First-principles data

When HgBa2CuO4 in P4/mmm (+0.5% [100] uniaxial strain) is calculated with PBEsol (remark: doubtful), the uniaxial normal stress (compression negative) is 0.566 GPa.

We ran optB86b-vdW on 12R-lead diiodide (remark: doubtful: it includes the strain energy of another functional's geometry) and found that its formation enthalpy is -0.97 eV/atom. In experiments on PbI2 (P-3m1), the formation enthalpy is -175.48 kJ/mol, or -0.60624 eV/atom (298 K).

When a sheet of GeSSe is calculated with MS2, the electron band mass is 0.27 m_0.

We ran r²SCAN+D3(BJ) on TaWAs2Cl2 in P-6m2 (P = 6 GPa) and found that its atomic volume is 17.4 A^3/atom.

We ran PBE on a sheet of GeSe (+1.5% biaxial strain in its plane) and found that its E_strain is 2.131 meV per atom and its mean in-plane 2D stress (positive = tensile) is 0.421 N/m.

When Pb3ZrTi2O9 in Pmm2 (+3% biaxial strain in the (010) plane, other dimensions held) is calculated with r2SCAN, the average distance from each atom to its closest neighbor is 2.026 Å, the shortest O–neighbor distance in the first coordination shell is 1.739 Å and the largest O–ligand distance in the first coordination shell is 2.135 Å.

When ordered Mg0.5Zn0.5Cl2 in C2/m (+1.6% (100) biaxial strain) is calculated with PBE+D3(BJ), the atomic volume is 22.3 A^3/atom.

We ran MACE-MPA-0 (machine-learned potential) on ScGa5Al2O12 in R3 and found that its atomic volume is 9.9 A^3/atom.